## NbAu3 (space group Fm-3m)
PBE results
remark: doubtful: the cell and its end members may not have kept one structure
ΔE_mix vs. Im-3m Nb and Im-3m Au: -48.98 meV atom⁻¹